Simulation summary

Crystal & Case & Functional & Remark & Result \\
\hline
wurtzite AlN with 33.3% Gd on the cation sublattice & no applied stress, one SQS realization with cell contents Al₃₂Gd₁₆N₄₈ & HSE06 & - & v_L along c at constant D 6.91 km s⁻¹ \\
free-standing HfO₂ slab (parent phase: polar orthorhombic Pca21, orientation: (010), cation layers: 6) & polarization along c, HCl adsorbed on both sides, 1 per side per 26 Å² surface cell & r2SCAN+rVV10 & not checked against measurements & eff. coordination no., cation layer 1 from the surface, avg. of both faces 6.0; eff. coordination no., cation layer 2 from the surface, avg. of both faces 6.8; eff. coordination no., cation layer 3 from the surface, avg. of both faces 6.9 \\